GaPt6Sb (space group Fm-3m, No. 225) by hybrid DFT (HSE06) → volume 15.6 Å³/atom
Te2SbAsI2 (space group Pm) by rVV10 → highest zone-centre vibration of the computed cell 182.6 cm⁻¹, energy of mixing from TeAsI and TeSbI in the P21/m structure 5.641 meV/atom